DFT results

Q: What does transition-state theory on ωB97M-V//r2SCAN+rVV10 give for H2 adsorbed on amorphous Ta2O5 with 4.7 OH per nm², carrying the product of O-H* + Mo(NMe2)4 → O-Mo(NMe2)3* + HNMe2 (with further changes of bonds) (1.27 nm² cell, gas at 10 Pa) (remark: not checked against measurements; one patch of a glass that a learned potential made; the precursor's own reaction is doubtful; the slab has a lower form)?
A: The common logarithm of the fraction of sites occupied by the intact molecule at equilibrium at 250 °C, disregarding reactions is -7.7.

Task: estimate the transition-state theory on rev-vdW-DF2//r2SCAN+rVV10 result for (dimethylamino)dimethyl(3,3,3-trifluoropropyl)silane adsorbed on amorphous HfO2 surface with an OH density of 6.7 nm⁻² (1.19 nm² cell, gas at 10 Pa) (remark: not checked against measurements; one patch of a glass that a learned potential made).
Answer: common logarithm of the fraction of sites occupied by the intact molecule at equilibrium at 250 °C, disregarding reactions -7.2

Task: estimate the transition-state theory on optB88-vdW//r2SCAN+rVV10 result for dicarbonyl(cyclopentadienyl)cobalt adsorbed on a full inhibitor layer of aniline (bound by aniline → C6H6N* + ½ H2; 5.4 per nm²), less one molecule per cell, on clean Cu(111) surface (1.48 nm² cell, gas at 10 Pa) (remark: not checked against measurements; with estimated vibrations).
Answer: common logarithm of the fraction of sites occupied by the intact molecule at equilibrium at 250 °C, disregarding reactions -8.4

Q: What does transition-state theory on r2SCAN+rVV10 give for Mo(CO)6 adsorbed on OCH3-covered SiO2(101) in the α-cristobalite phase with an areal density of 4.9 OCH3/nm² (1.63 nm² cell, gas at 10 Pa) (remark: not checked against measurements; a lower, reacted state exists)?
A: The common logarithm of the fraction of sites occupied by the intact molecule at equilibrium at 250 °C, disregarding reactions is -8.9.